Q: What does r2SCAN+rVV10 give for C10H8N2 [P2_1/c]?
A: The mean Bader effective charge QB of C is 0.27 e, the mean Bader effective charge QB of H is 0.06 e and the mean Bader effective charge QB of N is -1.61 e.

Q: What does r2SCAN meta-GGA give for SrCu6Ga6 [Immm]?
A: The mean Bader effective charge QB of Sr is 1.26 e, the mean Bader effective charge QB of Cu is -0.21 e and the mean Bader effective charge QB of Ga is 0.00 e.

Task: estimate the r2SCAN meta-GGA result for Ca6Si5N2 [Pmmn].
Answer: mean Bader effective charge QB of Ca 1.39 e, mean Bader effective charge QB of Si -0.78 e and mean Bader effective charge QB of N -2.21 e

Q: What does r2SCAN meta-GGA give for Pr2Si2O7 [P2_1/c]?
A: The mean Bader effective charge QB of Pr is 2.32 e, the mean Bader effective charge QB of Si is 3.31 e and the mean Bader effective charge QB of O is -1.61 e.

Task: estimate the r2SCAN+rVV10 result for Na2YScTe4 [P2/m].
Answer: mean Bader effective charge QB of Na 0.85 e, mean Bader effective charge QB of Y 1.87 e, mean Bader effective charge QB of Sc 1.73 e and mean Bader effective charge QB of Te -1.32 e

Task: estimate the r2SCAN meta-GGA result for CaIr2O6 [P-31m].
Answer: mean Bader effective charge QB of Ca 1.67 e, mean Bader effective charge QB of Ir 2.04 e and mean Bader effective charge QB of O -0.96 e

Q: What does r2SCAN meta-GGA give for MgZrRh2 [Fm-3m]?
A: The mean Bader effective charge QB of Mg is 1.58 e, the mean Bader effective charge QB of Zr is 1.66 e and the mean Bader effective charge QB of Rh is -1.62 e.

Q: What does r2SCAN meta-GGA give for Sc4Mo2In3C3 [C2/c]?
A: The mean Bader effective charge QB of Sc is 1.58 e, the mean Bader effective charge QB of Mo is 0.78 e, the mean Bader effective charge QB of In is -0.76 e and the mean Bader effective charge QB of C is -1.87 e.